DFT results

With PBEsol on r2SCAN+rVV10 geometries, we obtain for an isolated slab with 6 metal-atom layers built from bulk P21/c ZrO2 in the (011) orientation (before adsorption) (remark: not checked against measurements) a surface energy (mean of both faces) of 1.49 J/m², an energy with respect to the bulk monoclinic (P21/c) phase of 586.1 meV per cation and a magnitude of the vacuum-level step across the film of 0.00 eV.

Calculations on a free-standing (001) film of 6 cation layers cut from monoclinic (P21/c) Hf0.5Zr0.5O2 (Hf and Zr in alternate planes, at +1.5% biaxial strain, bare) with r2SCAN on r2SCAN+rVV10 geometries (remark: not checked against measurements) yield a surface energy (mean of both faces, relative to the equally strained crystal) of 1.71 J/m², an energy with respect to strain-free monoclinic bulk (P21/c) of 503.1 meV per cation, an excess energy of the equally strained parent bulk over the zero-strain bulk monoclinic polymorph (P21/c) of 16.2 meV per cation and a magnitude of the vacuum-level step across the film of 0.08 eV.

Calculations on a vacuum-separated HfO2 (100) slab containing 5 cation planes and constructed from the antipolar orthorhombic structure (space group Pbca) (Miller indices referred to a 10.0 × 5.2 × 5.0 Å cell, clean surface) with HSE06 on r2SCAN+rVV10 geometries (remark: not checked against measurements) yield a surface energy (mean of both faces) of 2.00 J/m², an energy with respect to the bulk monoclinic (P21/c) phase of 714.2 meV per cation, an energy of the uncleaved crystal above the bulk monoclinic phase (space group P21/c) of 57.8 meV per cation and a magnitude of the vacuum-level step across the film of 0.26 eV.